DFT results

[TASK] NbO2I (space group Pnma), two-dimensional crystal, 1-layer: IP = 6.0 eV
[TASK] PbCd2STe2 (space group P3m1), (11-20) face, 7.0 Å thick film: IP = 5.2 eV
[DFT (PBEsol)] SrAgBiSe3 (space group P21/m), (010) surface, 8.4 Å film: IP = 5.2 eV
[hybrid DFT (HSE06)] SnTiO3, neutral vacant tin site in a sheet, 30-atom simulation cell (remark: doubtful): IP = 6.5 eV
[DFT (PBEsol)] Cs2SrSn2Se4 (space group C2/m), (010) face, 8.5 Å thick film (remark: doubtful: the cells may differ in a second way, such as a distortion that only some of them made, so their differences needn't come from the stated change): IP = 4.2 eV
[DFT-LDA] Ge5Si4C (space group R3m), (11-20) face, 3.8 Å thick film: IP = 4.8 eV
[DFT-LDA] InGa2Al2P5 (space group I-4m2), (100) face, 5.9 Å thick film: IP = 5.4 eV
[hybrid DFT (HSE06)] Cs2CeCl6 (space group Fm-3m), (111) face, 18.3 Å thick film: IP = 7.9 eV